| crystal | system | functional | remark | minimum O–Hf bond length [angstrom] | distance from O to its farthest bonded Hf neighbor [angstrom] |
|---|---|---|---|---|---|
| amorphous HfO2 surface at a coverage of 6.7 OH per nm² | surface O atom (bonded to 3 Hf; 3.9 Å below the adsorbate-free surface's top heavy atom) beside intact adsorbed Ta(NMe2)5, adsorbate coverage of 0.84 per nm² | r2SCAN+rVV10 | one small patch, and a learned potential made the glass; a bond of the surface opens | 1.98 | 2.17 |